Simulation summary

r2SCAN predicts that neutral Zr on the Ti site in tetragonal AuTiZr2 (P4/mmm) (32-atom simulation cell, with respect to the elemental phases) has a formation energy of 0.02 eV. vdW-DF-cx predicts that a neutral H interstitial defect in hexagonal NiCo3 (P6_3/mmc) (Co-rich limit, 24-atom supercell) (remark: doubtful: it includes the strain energy of another functional's geometry) has a formation energy of -0.04 eV. PBEsol predicts that a neutral Fe vacancy (site 3 of 3) in Li4NbFe3O12 (P2) (40-atom cell, from the pure elements) (remark: not the ground state) has a formation energy of 8.91 eV. LDA gives a neutral Ge monovacancy (site 3 of 4) in monoclinic Ni4Pt4Ge5Si3 (Cm) (32-atom simulation cell, with respect to the elemental phases) (remark: doubtful: it includes the strain energy of another functional's geometry) a formation energy of 1.74 eV. HSE06 gives neutral Mg on the Rh site (14-fold site) in orthorhombic Rh3MgB (Amm2) (30-atom simulation cell, with respect to the elemental phases) (remark: doubtful: it includes the strain energy of another functional's geometry) a formation energy of 0.54 eV. r²SCAN+SOC gives a neutral Pb vacancy (next to 5 S and 1 Te) in Pb3S2Te (P-1) (24-atom cell, from the pure elements) (remark: doubtful: it includes the strain energy of another functional's geometry) a formation energy of 2.06 eV. r2SCAN gives a neutral La monovacancy (site 1 of 4) in orthorhombic Ir2La7Te2 (Imm2) (33-atom simulation cell, with respect to the elemental phases) a formation energy of 1.58 eV. SOGGA11 predicts that a neutral Sn monovacancy (site 1 of 3) in trigonal SnSi3 (P3m1) (Si-rich limit, 36-atom supercell) (remark: doubtful: it includes the strain energy of another functional's geometry) has a formation energy of 2.13 eV. PET-OMAD-S (machine-learned potential) predicts that neutral Ru on the W site in tetragonal Ru5WSi4 (P4/mmm) (40-atom simulation cell, with respect to the elemental phases) has a formation energy of 0.24 eV. PBEsol gives the neutral Sc self-interstitial in rhombohedral ScCsS2 (R-3m) (28-atom simulation cell, with respect to the elemental phases) (remark: doubtful) a formation energy of 1.74 eV. PET-OMat-S (machine-learned potential) predicts that the neutral C self-interstitial in hexagonal Zr4C3Si (P6_3/mmc) (64-atom simulation cell, with respect to the elemental phases) has a formation energy of 0.66 eV. MACE-MPA-0 (machine-learned potential) predicts that a neutral Ba monovacancy in tetragonal NiIrBaAs2 (I-4m2) (25-atom simulation cell, with respect to the elemental phases) has a formation energy of 2.32 eV.